When a near-interface N dangling bond with two Si back bonds for Si3N4 on polar-oriented Al0.25Ga0.75N (5.4 Å on the a-Si3N4 side of interface 1, Al0.25Ga0.75N(0001) metal face) is calculated with DFT (r2SCAN) (remark: one site in one model; the same calculation in HSE06 missed its lab check), the transition level above valence band of Al0.25Ga0.75N (+1/0) is 0.96 eV and the transition level above valence band of Al0.25Ga0.75N (0/-1) is 1.50 eV. When an Al vacancy near the interface of SiO2 on the polar faces of Al0.25Ga0.75N (3.1 Å deep in Al0.25Ga0.75N, measured from interface 1 (metal-polar (0001) face of Al0.25Ga0.75N against SiO2), 4 N neighbours) is calculated with DFT (r2SCAN) (remark: one site in one model; one charge is only metastable; the defect moves or rebonds away from this site; not converged with the cell's size; an unsure charge correction; the same calculation in HSE06 missed its lab check), the transition level above valence band of Al0.25Ga0.75N (+4/+3) is -0.35 eV.